Simulation summary

rhombohedral PbSeBr$_6$ in #148; r²SCAN shifted to the HSE06 gap with spin–orbit coupling; refractive index perpendicular to the c axis at 589 nm: 3.66; refractive index n$_c$ at 589 nm: 3.54
monoclinic AsIO$_5$ in #9; r²SCAN shifted to the HSE06 gap; refractive index n at 50° from [100] (λ = 589 nm): 1.99; refractive index n$_b$ at 589 nm: 2.09; n at 589 nm along the indicatrix axis 24° from the crystallographic c axis: 2.17
trigonal BiPaMoO$_6$ in #163; r²SCAN shifted to the HSE06 gap; refractive index perpendicular to the c axis at 589 nm: 2.19; refractive index n$_c$ at 589 nm: 2.61
rhombohedral Zr$_2$Ru$_3$Bi$_2$ in #160; r²SCAN shifted to the HSE06 gap with spin–orbit coupling; refractive index perpendicular to the c axis at 589 nm: 4.71; refractive index n$_c$ at 589 nm: 4.40
monoclinic NaCu(SO$_4$)$_2$ in #12; r²SCAN shifted to the HSE06 gap; n at 589 nm along the indicatrix axis 29° from the crystallographic c axis: 2.73; refractive index at 589 nm in a direction 31° from the b axis: 3.31; refractive index n at 41° from [100] (λ = 589 nm): 3.58
triclinic C$_{14}$H$_{11}$N$_3$O$_5$ in #2; r²SCAN+rVV10 shifted to the HSE06 gap; refractive index n at 51° from [100] (λ = 589 nm): 1.68; n at 589 nm along the indicatrix axis 33° from the crystallographic c axis: 1.95; refractive index n at 40° from [100] (λ = 589 nm): 2.33
trigonal PbMgCdF$_6$ in #163; r²SCAN shifted to the HSE06 gap; refractive index perpendicular to the c axis at 589 nm: 1.60; refractive index n$_c$ at 589 nm: 1.59
monoclinic KLaCr$_2$O$_8$ in #14; r²SCAN shifted to the HSE06 gap; refractive index n$_b$ at 589 nm: 2.05; refractive index n at 32° from [100] (λ = 589 nm): 2.09; n at 589 nm along the indicatrix axis 35° from the crystallographic c axis: 2.15
monoclinic KHgBr$_2$Cl in #11; r²SCAN+rVV10 shifted to the HSE06 gap; n at 589 nm along the indicatrix axis 5° from the crystallographic c axis: 1.86; refractive index n$_b$ at 589 nm: 1.88; n(589 nm) nearly ⊥ bc: 2.03
Tl3Mg2US6 in C2/m; r²SCAN shifted to the HSE06 gap; refractive index n$_b$ at 589 nm: 2.80; refractive index at 589 nm for light polarized along a: 2.80; index of refraction at 589 nm for light polarized perpendicular to the ab-plane: 2.99
rhombohedral FrPmSe$_2$ in #166; r²SCAN+rVV10 shifted to the HSE06 gap; refractive index perpendicular to the c axis at 589 nm: 2.50; refractive index n$_c$ at 589 nm: 2.41
monoclinic SrCuCrSe$_3$ in #11; r²SCAN shifted to the HSE06 gap; refractive index n at 12° from [100] (λ = 589 nm): 3.24; refractive index n$_b$ at 589 nm: 3.47; n at 589 nm along the indicatrix axis 28° from the crystallographic c axis: 3.66